DFT results

1. RbNiThS3 (Cmcm, No. 63): r2SCAN+rVV10 average Bader volume of Rb 27.0 Å^3, average Bader volume of Ni 13.7 Å^3, average Bader volume of Th 20.6 Å^3, average Bader volume of S 30.4 Å^3
2. Hf3Ti4As4 (Immm): r2SCAN meta-GGA average Bader volume of Hf 16.6 Å^3, average Bader volume of Ti 12.4 Å^3, average Bader volume of As 23.2 Å^3
3. SrZnGe (P63/mmc): r2SCAN meta-GGA average Bader volume of Sr 20.3 Å^3, average Bader volume of Zn 21.5 Å^3, average Bader volume of Ge 31.9 Å^3
4. Ba2Sr2Sb2S (I4/mmm, No. 139): r2SCAN+rVV10 average Bader volume of Ba 33.9 Å^3, average Bader volume of Sr 20.2 Å^3, average Bader volume of Sb 66.4 Å^3, average Bader volume of S 29.8 Å^3
5. Ag2SiF6 (C2/m, No. 12): r2SCAN meta-GGA average Bader volume of Ag 18.4 Å^3, average Bader volume of Si 2.3 Å^3, average Bader volume of F 12.7 Å^3
6. Nb2SeS3 (P3m1): r2SCAN+rVV10 average Bader volume of Nb 12.9 Å^3, average Bader volume of Se 25.5 Å^3, average Bader volume of S 23.3 Å^3
7. YMn2Ga5 (I4/mmm, No. 139): r2SCAN meta-GGA average Bader volume of Y 15.0 Å^3, average Bader volume of Mn 13.1 Å^3, average Bader volume of Ga 18.5 Å^3
8. Ag4Cl3F (Pmmn, No. 59): r2SCAN meta-GGA average Bader volume of Ag 20.4 Å^3, average Bader volume of Cl 24.4 Å^3, average Bader volume of F 13.9 Å^3
9. La2MgAl (Fm-3m, No. 225): r2SCAN meta-GGA average Bader volume of La 28.4 Å^3, average Bader volume of Mg 22.6 Å^3, average Bader volume of Al 37.7 Å^3
10. Ba2YCu2CoO7 (Pmmm, No. 47): r2SCAN+U average Bader volume of Ba 22.0 Å^3, average Bader volume of Y 11.8 Å^3, average Bader volume of Cu 9.7 Å^3, average Bader volume of Co 12.1 Å^3, average Bader volume of O 12.4 Å^3
11. K3Ir(CN)6 (Pbcn, No. 60): r2SCAN meta-GGA average Bader volume of K 21.9 Å^3, average Bader volume of Ir 14.5 Å^3, average Bader volume of C 11.5 Å^3, average Bader volume of N 24.7 Å^3
12. YAgSiS4 (P2_1/m, No. 11): r2SCAN meta-GGA average Bader volume of Ag 21.3 Å^3, average Bader volume of Y 14.9 Å^3, average Bader volume of Si 5.4 Å^3, average Bader volume of S 29.2 Å^3
13. Mn2FeCo (F-43m, No. 216): r2SCAN meta-GGA average Bader volume of Mn 12.1 Å^3, average Bader volume of Fe 12.8 Å^3, average Bader volume of Co 13.5 Å^3
14. kalsilite (KAlSiO4) (P6_3, No. 173): r2SCAN meta-GGA average Bader volume of K 19.7 Å^3, average Bader volume of Al 3.5 Å^3, average Bader volume of Si 2.7 Å^3, average Bader volume of O 18.2 Å^3
15. MnZrS3 (P2_1/m, No. 11): r2SCAN meta-GGA average Bader volume of Mn 11.4 Å^3, average Bader volume of Zr 12.5 Å^3, average Bader volume of S 23.4 Å^3
16. Mg2In (Immm, No. 71): r2SCAN meta-GGA average Bader volume of Mg 10.1 Å^3, average Bader volume of In 47.6 Å^3
17. ferroelectric CsH2PO4: r2SCAN meta-GGA average Bader volume of Cs 36.4 Å^3, average Bader volume of H 1.2 Å^3, average Bader volume of P 2.9 Å^3, average Bader volume of O 18.6 Å^3
18. YScMn2Si2 (P4mm): r2SCAN meta-GGA average Bader volume of Y 16.3 Å^3, average Bader volume of Sc 12.8 Å^3, average Bader volume of Mn 13.7 Å^3, average Bader volume of Si 25.9 Å^3
19. Sr2CuH6 (I4/mmm, No. 139): r2SCAN meta-GGA average Bader volume of Sr 17.7 Å^3, average Bader volume of Cu 13.2 Å^3, average Bader volume of H 8.7 Å^3
20. Cs2CdSnSe4 (I-42m, No. 121): r2SCAN+rVV10 average Bader volume of Cs 33.9 Å^3, average Bader volume of Cd 22.4 Å^3, average Bader volume of Sn 21.2 Å^3, average Bader volume of Se 37.7 Å^3
21. C14H12N6O6Zn (P2_1/c, No. 14): r2SCAN+rVV10 average Bader volume of Zn 9.0 Å^3, average Bader volume of C 8.5 Å^3, average Bader volume of O 15.6 Å^3, average Bader volume of N 13.6 Å^3, average Bader volume of H 3.9 Å^3
22. Cu6Zn8Al (R-3, No. 148): r2SCAN meta-GGA average Bader volume of Cu 14.4 Å^3, average Bader volume of Zn 14.6 Å^3, average Bader volume of Al 8.7 Å^3
23. La3Cu2Sn7 (Cmmm): r2SCAN meta-GGA average Bader volume of La 24.3 Å^3, average Bader volume of Cu 16.6 Å^3, average Bader volume of Sn 28.7 Å^3
24. La2Ni4Ga5 (Fmmm, No. 69): r2SCAN meta-GGA average Bader volume of La 21.6 Å^3, average Bader volume of Ni 15.7 Å^3, average Bader volume of Ga 16.6 Å^3
25. Sc(SO4)(OH) (C2/c, No. 15): r2SCAN meta-GGA average Bader volume of Sc 8.4 Å^3, average Bader volume of H 2.1 Å^3, average Bader volume of S 3.4 Å^3, average Bader volume of O 16.1 Å^3
26. Ca6CuAu3 (P21/m): r2SCAN meta-GGA average Bader volume of Ca 17.6 Å^3, average Bader volume of Cu 37.7 Å^3, average Bader volume of Au 47.5 Å^3
27. SrCu2P2 (I4/mmm, No. 139): r2SCAN meta-GGA average Bader volume of Sr 16.7 Å^3, average Bader volume of Cu 13.1 Å^3, average Bader volume of P 20.1 Å^3
28. Y3GaN (Cmcm, No. 63): r2SCAN meta-GGA average Bader volume of Y 18.2 Å^3, average Bader volume of Ga 36.0 Å^3, average Bader volume of N 16.7 Å^3
29. LaScIr (P4/nmm, No. 129): r2SCAN meta-GGA average Bader volume of La 24.7 Å^3, average Bader volume of Sc 11.7 Å^3, average Bader volume of Ir 35.2 Å^3
30. Rb2LiVI6 (C2/m, No. 12): r2SCAN+U+rVV10 average Bader volume of Rb 30.2 Å^3, average Bader volume of Li 4.2 Å^3, average Bader volume of V 11.7 Å^3, average Bader volume of I 48.6 Å^3
31. Co3O2F4 (P2_1/c, No. 14): r2SCAN+U average Bader volume of Co 8.2 Å^3, average Bader volume of O 12.5 Å^3, average Bader volume of F 11.9 Å^3
32. SrPtGeO5 (C2/c): r2SCAN meta-GGA average Bader volume of Sr 16.1 Å^3, average Bader volume of Pt 12.7 Å^3, average Bader volume of Ge 8.0 Å^3, average Bader volume of O 13.2 Å^3